compound, space group, system, functional, remark, result
otherwise uncovered (110) surface of InAs, -, "reaction H* + H* → H2(g) (recombinative desorption) at two bonded surface atoms (In-H and As-H), periodic surface cell, 1.57 nm²", transition-state theory on r2SCAN+rVV10, this method missed its lab check on barriers, log10 of the rate constant of crossing the barrier in s⁻¹ (400 °C) 3.5; log10 of the rate constant of crossing the barrier in s⁻¹ (550 °C) 5.3; log10 of the rate constant of crossing the barrier in s⁻¹ (700 °C) 6.5
an O vacancy near the interface of Al2SiO5 on GaN(0001), -, "5.0 Å into the amorphous Al2SiO5 from interface 1, the Ga face, (0001), of GaN against Al2SiO5, at a site bonded to 2 Al + 1 Si", HSE06, one site in one model; shallow levels aren't counted; a lower structure may be missing, stable charge with the Fermi level at the VBM of GaN 2 e; stable charge with the Fermi level at the CBM of GaN 0.00 e
2H-MoTe2, P63/mmc, substitutional tin impurity at the molybdenum site, r2SCAN+rVV10, -, Bader charge of the Sn atom (defect charge -1) 0.85 e; Bader charge of the Sn atom (defect charge -2) 0.83 e
orthorhombic Si2 Zr1, Cmcm, "free-standing (001) nanofilm (thickness 0.73 nm), 4-layer slab", r²SCAN, this method missed its lab check on elements' work functions, work function 4.38 eV
Zr monomer at an A step (square microfacet) on Co(0001), -, -, RPBE, -, energy at the step's foot relative to the terrace -0.628 eV
ScAl, Pm-3m, "antisite disorder, long-range order parameter 0.00, where 1 is ordered and 0 random, begun with parallel moments, atoms at rest, averaged over directions, two spin channels in parallel", PBEsol + Kubo-Greenwood, "not checked against measurements; spin mixing could raise it; the lattice partly rebuilt itself on relaxing; a cell changed shape, which a film might not allow; relaxed without spin", residual resistivity 169 μΩ cm
cell of 16 CaO formula units in the NaCl structure with 8 Be substituting for Ca, -, "space group P1, single quasi-random configuration, relaxed stress-free cell, referred to pseudocubic axes a ≤ b ≤ c", PBEsol on r2SCAN+rVV10 geometries, not checked against measurements; the rock-salt cell is probably only metastable; the rock-salt cell is partly reconstructed, mean Born effective charge of Be along a 1.60 e; mean Born effective charge of Be along b 1.58 e; mean Born effective charge of Be along c 1.84 e; mean Born effective charge of Ca along a 2.29 e; mean Born effective charge of Ca along b 2.31 e; mean Born effective charge of Ca along c 2.35 e
"polar orthorhombic (Pca21) Hf0.5Zr0.5O2 with La on 6.25% of the cation sites, Y on 6.25% of the cation sites and compensating vacancies on 3.12% of the O sites", -, "stress-free, one quasi-random Hf14Zr14La2Y2O62 cell", r2SCAN+rVV10, -, mean polar displacement of the anions from their fluorite sites 0.234 Å
TaN, P-6m2, "free-standing 1.3 nm thick (0001) film, 9 atomic layers, both faces Ta-terminated, with 6.7 O atoms/nm² adsorbed in an ordered layer on the top face, 300 K, current along [1-100]", PBEsol + non-self-consistent spin-orbit coupling on rescaled r2SCAN geometries, not checked against measurements; a slightly lower magnetic state may exist; for the clean film: functionals differ widely on its moments, ratio to the clean film's ballistic conductance (along the same crystal direction) 0.873
cubic Cd1 Mg3 Te4, P-43m, "substitutional palladium impurity at the magnesium site, alloy with ordered site occupancies", r2SCAN+rVV10 with HSE06 band edges, -, highest stable charge 1 e; lowest stable charge -2 e
zircon (ZrSiO4), -, "missing zirconium atom, spin state with total moment 1 μB for defect charge -1 and 0 μB for defect charge -2", HISS, one charge is never the lowest (negative U); such values missed their lab check, emission width at 0 K (electron capture at charge -1) 0.70 eV
gaseous V(NtBu)Br3, -, name: tribromo(tert-butylimido)vanadium, binary-encounter-Bethe (BEB) theory on G0W0 levels//ωB97X-D3(BJ), not checked against measurements, total electron-impact ionization cross section at 10 eV 0.0243 Å²; total electron-impact ionization cross section at 12 eV 1.28 Å²; total electron-impact ionization cross section at 15 eV 5.31 Å²; total electron-impact ionization cross section at 20 eV 12.3 Å²; total electron-impact ionization cross section at 30 eV 21.4 Å²; total electron-impact ionization cross section at 50 eV 28.4 Å²
Ir, Fm-3m, "randomly placed Pt atoms on Ir sites, 25.0 per 100 lattice sites", r2SCAN on PBEsol geometries, -, density of states at the Fermi level 1.0 states/(eV atom)
zinc-blende InP, F-43m, "interstitial P, charge +1, Cs symmetry, local vibrational mode: the 4th highest of 7 found about its light atoms, mostly of atoms other than the defect's P, in a phonon gap", r²SCAN, -, "share of the mode's kinetic energy (on a P 2.23 Å from the defect's P, the higher in share of 2 such) 0.28; share of the mode's kinetic energy (on a P 2.23 Å from the defect's P, the lower in share of 2 such) 0.24; share of the mode's kinetic energy (on a nearby P, the higher in share of 2 such) 0.13; share of the mode's kinetic energy (on a nearby P, the lower in share of 2 such) 0.10"
a Si vacancy near the interface of SiO2 on Si0.75Ge0.25(110) strained to Si, -, "0.8 Å into the Si0.75Ge0.25 from interface 1, at a site bonded to 1 O + 3 Si", HSE06, one site in one model; includes a wider rearrangement of the stack; a charge may be bound only by the small cell; this method missed its lab check; includes rebonding, vertical level above valence band of Si0.75Ge0.25 (charge -1 to 0) 0.12 eV; relaxation energy after the vertical transition (charge -1 to 0) 0.44 eV; mass-weighted displacement ΔQ between the charge states (0/-1) 12.0 amu^½ Å
Hf1 O4 Zr1, Pc, "substitutional platinum impurity at the hafnium site, polar orthorhombic phase, Hf and Zr in alternate (001) planes, charge +1, spin 1/2, about C1 symmetry, nucleus: O with 1 Pt at 1.92 Å, 1 Zr at 2.38 Å and 1 Hf at 2.43 Å, with the most spin", r2SCAN on HSE06 geometries, in a test radical the isotropic part was over 25% off the all-electron value, isotropic ¹⁷O hyperfine coupling a -65.6 MHz; axial ¹⁷O hyperfine coupling b (A∥ = a + 2b) -77.1 MHz
second transition state in the aqueous cleavage of the Si-O bond of Si(NH2)2(OH)-OSiH3 (a cluster model of silicon oxynitride) by OH⁻ with N(CH3)4⁺, -, "3 further explicit waters, etchant at 1 mol/L, its parts already together, associative path; at this point: Si-O breaks", B3LYP-D4/C-PCM, -, Si-O distance (bond to the leaving group) 2.399 Å; magnitude of the imaginary frequency 153 cm-1
"amorphous mixed oxide of indium, gallium and zinc in the atomic proportions 10:1:1", -, "O atom (bonded to 2 In and 1 Ga; 3.86 Å from the defect) at an O vacancy holding one H (charge -1; as H on metal; the missing O was bonded to 4 In; nearest metals In at 1.7 Å, In at 1.9 Å, In at 2.6 Å, In at 2.6 Å and In at 4.0 Å)", r²SCAN, "such values missed their lab check; a learned potential made the glass; it may ionize in a larger cell; metals trap two of the electrons, and in HSE06 such forms are almost never as stable as charge +1", quadrupole coupling C_Q of ¹⁷O 5.08 MHz; field-gradient asymmetry η 0.42
"amorphous mixed oxide of indium, gallium and zinc in the atomic proportions 1:4:1", -, "O atom (bonded to 1 In and 2 Ga; 2.54 Å from the defect) at an O vacancy holding one H (charge -1; as H on metal; the missing O was bonded to 1 In and 3 Ga; nearest metals Ga at 1.8 Å, Ga at 2.0 Å, In at 2.5 Å, Ga at 2.5 Å and Ga at 3.1 Å)", r²SCAN, "not checked against measurements; a learned potential made the glass; metals trap two of the electrons, and in HSE06 such forms are almost never as stable as charge +1; without the cell's charged background, about 0.2 eV higher per unit of positive charge; with the core hole its sign may differ", initial-state O 1s binding-energy shift (relative to its element's mean in the defect-free film) 0.16 eV; initial-state O 1s binding-energy shift (relative to the same atom without the defect) 0.10 eV
diamond cubic Si, Fd-3m, "Bi on Si's site next to interstitial Cl, net spin 0 μB at charge +2 and 1 μB at charge +1", r²SCAN, "one charge is never the lowest (negative U); the pair isn't bound at some charges; such barriers missed their lab check, and real ones can be far lower", classical capture barrier from the configuration-coordinate curves (hole capture at charge +1) 0.04 eV
Zn at the Σ3 (112)[1-10] symmetric tilt grain boundary (coherent twin) in bcc W, -, "on W sites, solute coverage 1.36 atoms/nm²", r²SCAN, -, "shortest Zn-W distance 2.70 Å; Bader charge of the Zn solute -0.07 e; expansion normal to the boundary, relative to the clean one -0.02 Å"
reaction Ni(CH2CHCH2)(Cp)* → Ni(cyclo[CCHCHCHCH])(CH2CHCH2)* + H* on Ni-terminated δ-Ni2Si(100) (axes b < a < c) precovered with 22.9 Ni per nm², -, cell cross-section 1.05 nm^2, harmonic transition-state theory on rev-vdW-DF2, "this method missed its lab check on clean surfaces' barriers; the program warned about an electronic state; may be too fast, as any rise to the separated fragments isn't counted", log10 of the reaction probability per collision from the gas (300 °C) 0.0
"C interstitial near the interface of SiO2 on the (0001) and (000-1) faces of 4H-SiC, model 3", -, "a-SiO2 on 4H-SiC(000-1) (carbon face), 0.6 Å from interface 2 into the amorphous layer, 1 C + 1 O neighbours for q = +2, 1 C + 1 H + 1 O + 1 Si neighbours for q = -2", HISS, one site in one model; a metastable level in HSE06; includes a wider rearrangement of the stack; the defect moves or rebonds away from this site; the same calculation in HSE06 missed its lab check, transition level above valence band of 4H-SiC (-1/-2) 3.49 eV
bare Ru(0001), -, "band of the skeletal bend at C bonded to Ni and O (mixed with the skeletal bend at Ni bonded to three C and three Ru; 2 modes per cell) at the reacting site after the step Ni(CO)4 → Ni(CO)3* + CO*, 1.0 nm² cell", r2SCAN+rVV10, not checked against measurements; the product may have lower forms, "infrared intensity (per cell, field normal to the surface) 0.0 km/mol"